{"compound": "Zn5In2S8", "space_group": "I-4m2", "system": "-1.6% uniaxial strain along [110]", "method": "r2SCAN meta-GGA", "average volume per atom [Å³ per atom]": 21.5}
{"compound": "CdCN2", "space_group": "R-3m, No. 166", "system": "-0.8% biaxial strain in the (0001) plane", "method": "vdW-DF3-opt1", "electron effective mass [m_0]": 0.69}
{"compound": "Nb2CoAl3", "space_group": "Cmmm, No. 65", "method": "DFT-LDA", "electronic density of states near the Fermi level (within about 0.2 eV) [states/eV per atom]": 0.724, "spin polarization near EF [%]": -21.34, "maximum site-projected spin moment [Bohr magnetons]": 0.486}
{"compound": "Mg2SnSiN4", "space_group": "I-4, No. 82", "method": "vdW-DF2", "harmonic mean of the directional hole effective masses [m_0]": 1.144}